compound	symmetry	system	theory	remark	result
NbAs	I41md	free-standing 1.29 nm diameter [110] nanowire, 36 atoms per repeat, as Nb18As18, 300 K, current along the wire	PBEsol + non-self-consistent spin-orbit coupling on rescaled r2SCAN geometries	not checked against measurements; partly reconstructed from the ideal cut; the k-mesh may miscount a channel	ballistic conductance for a Fermi level shift of -0.2 eV 5.59 G₀; ballistic conductance for a Fermi level shift of -0.1 eV 5.45 G₀; ballistic conductance for a Fermi level shift of +0.1 eV 4.03 G₀; ballistic conductance for a Fermi level shift of +0.2 eV 4.20 G₀
TiN	Fm-3m	free-standing 0.96 nm diameter [100] nanowire, 32 atoms per repeat, as Ti16N16, 300 K, current along the wire	PBEsol on rescaled r2SCAN geometries	not checked against measurements; its moments gain little, and may vanish with more k-points	ballistic conductance 10.6 G₀; ballistic conductance per unit cross-sectional area 1.16 ×10¹⁵ S/m²; ratio of ballistic conductance per cross-sectional area to that of the bulk 1.02; (σ/τ)/(σ/τ)_bulk at equal constant τ 0.676; ratio of majority-spin to total ballistic conductance 49 %
orthorhombic RhSi (rhodium silicide)	#62	free-standing [010] NW (diameter 1.06 nm), 20 atoms per unit cell, composition Rh10Si10, T = 300 K, transport along the wire axis	PBEsol on rescaled r2SCAN geometries	not checked against measurements; partly reconstructed from the ideal cut	ballistic conductance 5.21 G₀; ballistic conductance per unit cross-sectional area 0.460 ×10¹⁵ S/m²; ratio of ballistic conductance per cross-sectional area to that of the bulk 1.21; (σ/τ)/(σ/τ)_bulk at equal constant τ 0.644
cubic RuAl (ruthenium aluminide)	#221	free-standing [100] NW (diameter 1.47 nm), 38 atoms per unit cell, composition Al19Ru19, T = 300 K, transport along the wire axis	PBEsol + non-self-consistent spin-orbit coupling on rescaled r2SCAN geometries	not checked against measurements; functionals differ widely on its moments; the k-mesh may miscount a channel	ballistic conductance for a Fermi level shift of -0.2 eV 23.6 G₀; ballistic conductance for a Fermi level shift of -0.1 eV 24.2 G₀; ballistic conductance for a Fermi level shift of +0.1 eV 20.0 G₀; ballistic conductance for a Fermi level shift of +0.2 eV 20.6 G₀